Simulation summary

HSE06 run on Ti15In6BiAs2 (#69) (remark: doubtful: it includes the strain energy of another functional's geometry) finished: energy of mixing from Ti5In2Bi and Ti5In2As in the I4/mmm structure = 6.219 meV/atom